Computed values

- amorphous Ga-Zn mixed oxide with a molar Ga-to-Zn ratio of 5:1, Ga atom (bonded to 4 O at 1.81 to 1.96 Å), defect-free, quenched sample 5: LAK on r²SCAN geometries (remark: such values missed their lab check; a learned potential made the glass) ⁷¹Ga C_Q -19.2 MHz
- amorphous Ga2O3, Ga atom (bonded to 4 O at 1.80 to 1.90 Å) (the higher in coupling of 2 such), defect-free, quenched sample 8: r²SCAN with semicore states (remark: such values missed their lab check; a learned potential made the glass) ⁷¹Ga C_Q 21.3 MHz
- amorphous Ga-Zn mixed oxide with a molar Ga-to-Zn ratio of 1:1, Ga atom (bonded to 4 O; 3.83 Å from the defect) at interstitial H (charge -1; as H on metal; nearest metals Zn at 1.7 Å, Zn at 1.8 Å, Zn at 2.3 Å, Zn at 2.4 Å and Zn at 2.7 Å): LAK on r²SCAN geometries (remark: such values missed their lab check; a learned potential made the glass; usually not the lowest form at this charge; includes a lasting rearrangement of the glass) ⁷¹Ga C_Q -19.1 MHz
- amorphous mixed oxide of indium, gallium and zinc in the atomic proportions 1:4:1, Ga atom (bonded to 4 O at 1.79 to 1.87 Å), defect-free, quenched sample 4: LAK on r²SCAN geometries (remark: such values missed their lab check; a learned potential made the glass) ⁷¹Ga C_Q -17.9 MHz
- glassy InGaZnO$_4$, Ga atom (bonded to 4 O; 3.54 Å from the defect) at an O vacancy (charge +2; the missing O was bonded to 1 In, 1 Ga and 2 Zn; nearest metals Zn at 2.2 Å, Zn at 2.4 Å, Ga at 2.5 Å, In at 2.6 Å and Ga at 3.5 Å): LAK on r²SCAN geometries (remark: such values missed their lab check; a learned potential made the glass) ⁷¹Ga C_Q -6.2 MHz
- amorphous Ga-Zn mixed oxide with a molar Ga-to-Zn ratio of 1:2, Ga atom (bonded to 4 O; 3.30 Å from the defect) at an O vacancy holding two H (charge 0; as two H on metals; the missing O was bonded to 2 Ga and 1 Zn; nearest metals Zn at 1.7 Å, Ga at 2.3 Å, Ga at 2.3 Å, Zn at 3.4 Å and Ga at 3.4 Å): r2SCAN meta-GGA (remark: such values missed their lab check; a learned potential made the glass) ⁷¹Ga C_Q 10.5 MHz, EFG asymmetry parameter η 0.05
- amorphous Ga-Zn mixed oxide with a molar Ga-to-Zn ratio of 2:1, Ga atom (bonded to 4 O at 1.82 to 1.91 Å) (the lower in coupling of 2 such), defect-free, quenched sample 8: r²SCAN with semicore states (remark: such values missed their lab check; a learned potential made the glass) ⁷¹Ga C_Q 16.5 MHz
- amorphous In-Ga-Zn oxide (In:Ga:Zn = 1:1:4), Ga atom (bonded to 4 O at 1.85 to 1.87 Å), defect-free, quenched sample 6: LAK on r²SCAN geometries (remark: such values missed their lab check; a learned potential made the glass) ⁷¹Ga C_Q -9.7 MHz
- amorphous mixed oxide of indium, gallium and zinc in the atomic proportions 1:3:2, Ga atom (bonded to 5 O; 2.79 Å from the defect) at interstitial H (charge -1; as a hydroxyl; nearest metals Ga at 2.4 Å, Ga at 2.7 Å, Ga at 2.7 Å, In at 2.7 Å and In at 2.8 Å): HSE06 on r²SCAN geometries (remark: such values missed their lab check; a learned potential made the glass; metals trap two of the electrons, and in HSE06 such forms are almost never as stable as charge +1) ⁷¹Ga C_Q 15.9 MHz
- amorphous mixed oxide of indium, gallium and zinc in the atomic proportions 1:2:1, Ga atom (bonded to 4 O; 3.83 Å from the defect) at an O vacancy holding two H (charge +2; as one H on metal and a hydroxyl; the missing O was bonded to 2 In, 1 Ga and 1 Zn; nearest metals Zn at 2.0 Å, In at 2.2 Å, In at 2.3 Å, Ga at 2.5 Å and In at 3.4 Å): HSE06 on r²SCAN geometries (remark: such values missed their lab check; a learned potential made the glass) ⁷¹Ga C_Q 15.2 MHz
- amorphous In-Ga mixed oxide with a molar In-to-Ga ratio of 1:5, Ga atom (with a share of the trapped electrons; neighbours O at 1.86, 1.91 and 1.98 Å; nearest metal Ga at 2.38 Å; 5.47 Å from the defect) at interstitial H (charge -1; as a hydroxyl; nearest metals Ga at 2.6 Å, Ga at 2.6 Å, Ga at 2.8 Å, Ga at 2.8 Å and In at 3.0 Å): HSE06 on r²SCAN geometries (remark: such values missed their lab check; a learned potential made the glass; the structure isn't a minimum in HSE06; metals trap two of the electrons, and in HSE06 such forms are almost never as stable as charge +1; includes a lasting rearrangement of the glass) ⁷¹Ga C_Q 22.9 MHz, EFG asymmetry parameter η 0.51
- amorphous In-Ga oxide (In:Ga = 1:2), Ga atom (neighbours O at 1.83, 1.84 and 1.87 Å; H at 1.62 Å; nearest metal Ga at 3.00 Å; 1.44 Å from the defect) at an O vacancy holding one H (charge -1; as H on metal; the missing O was bonded to 1 In and 3 Ga; nearest metals Ga at 1.4 Å, Ga at 2.0 Å, Ga at 2.3 Å, In at 3.1 Å and Ga at 3.3 Å): LAK on r²SCAN geometries (remark: such values missed their lab check; a learned potential made the glass; metals trap two of the electrons, and in HSE06 such forms are almost never as stable as charge +1) ⁷¹Ga C_Q -20.4 MHz, EFG asymmetry parameter η 0.65
- amorphous mixed oxide of indium, gallium and zinc in the atomic proportions 2:3:1, Ga atom (bonded to 4 O at 1.84 to 1.90 Å), defect-free, quenched sample 4: LAK on r²SCAN geometries (remark: such values missed their lab check; a learned potential made the glass) ⁷¹Ga C_Q 12.4 MHz
- amorphous Ga-Zn mixed oxide with a molar Ga-to-Zn ratio of 1:5, Ga atom (bonded to 4 O; 3.84 Å from the defect) at interstitial H (charge -1; as H on metal; nearest metals Zn at 1.7 Å, Zn at 2.0 Å, Zn at 2.4 Å, Zn at 2.5 Å and Zn at 2.9 Å): r2SCAN meta-GGA (remark: such values missed their lab check; a learned potential made the glass; usually not the lowest form at this charge) ⁷¹Ga C_Q -12.1 MHz, EFG asymmetry parameter η 0.89
- amorphous In-Ga-Zn oxide (In:Ga:Zn = 3:2:1), Ga atom (bonded to 5 O; 2.43 Å from the defect) at interstitial H (charge -1; as a hydroxyl; nearest metals Ga at 2.4 Å, In at 2.7 Å, Ga at 2.8 Å, Ga at 3.0 Å and Ga at 3.0 Å): HSE06 on r²SCAN geometries (remark: such values missed their lab check; a learned potential made the glass; metals trap two of the electrons, and in HSE06 such forms are almost never as stable as charge +1) ⁷¹Ga C_Q -15.4 MHz
- amorphous mixed oxide of indium, gallium and zinc in the atomic proportions 3:1:1, Ga atom (bonded to 4 O; 3.82 Å from the defect) (the lower in coupling of 2 such) at interstitial H (charge -1; as a hydroxyl; nearest metals Ga at 2.6 Å, Ga at 2.7 Å, In at 2.7 Å, In at 2.8 Å and In at 3.2 Å): r2SCAN meta-GGA (remark: such values missed their lab check; a learned potential made the glass; metals trap two of the electrons, and in HSE06 such forms are almost never as stable as charge +1; the sign means little, as η is near 1) ⁷¹Ga C_Q -22.4 MHz, EFG asymmetry parameter η 0.99
- amorphous mixed oxide of indium, gallium and zinc in the atomic proportions 2:1:2, Ga atom (bonded to 4 O; 3.82 Å from the defect) at interstitial H (charge -1; as a hydroxyl; nearest metals Zn at 2.4 Å, In at 2.5 Å, Zn at 2.7 Å, In at 2.9 Å and In at 3.0 Å): HSE06 on r²SCAN geometries (remark: such values missed their lab check; a learned potential made the glass; it may ionize in a larger cell; metals trap two of the electrons, and in HSE06 such forms are almost never as stable as charge +1) ⁷¹Ga C_Q 18.1 MHz
- amorphous In-Ga mixed oxide with a molar In-to-Ga ratio of 1:1, Ga atom (bonded to 5 O; 2.96 Å from the defect) at interstitial H (charge -1; as a hydroxyl; nearest metals In at 2.5 Å, In at 2.5 Å, In at 2.6 Å, In at 2.8 Å and Ga at 3.0 Å): HSE06 on r²SCAN geometries (remark: such values missed their lab check; a learned potential made the glass; metals trap two of the electrons, and in HSE06 such forms are almost never as stable as charge +1; includes a lasting rearrangement of the glass) ⁷¹Ga C_Q -16.2 MHz
- amorphous In-Ga mixed oxide with a molar In-to-Ga ratio of 2:1, Ga atom (bonded to 6 O; to 5 O without the defect; 3.41 Å from the defect) at an O vacancy (charge +2; the missing O was bonded to 2 In and 1 Ga; nearest metals Ga at 2.0 Å, In at 2.2 Å, In at 2.6 Å, In at 3.0 Å and Ga at 3.4 Å): HSE06 on r²SCAN geometries (remark: such values missed their lab check; a learned potential made the glass) ⁷¹Ga C_Q -14.2 MHz
- amorphous mixed oxide of indium, gallium and zinc in the atomic proportions 2:1:3, Ga atom (bonded to 4 O at 1.82 to 1.89 Å), defect-free, quenched sample 5: r²SCAN with semicore states (remark: such values missed their lab check; a learned potential made the glass; the sign means little, as η is near 1) ⁷¹Ga C_Q -16.2 MHz